DFT results

Formula  Method  Stable charge state at midgap Fermi level [e]  q_max (stable charge states) [e]  q_min (stable charge states) [e]
Ta_Mo point defect in suspended monolayer 2H-MoS2  dielectric-dependent range-separated hybrid r2SCAN  -1  1  -1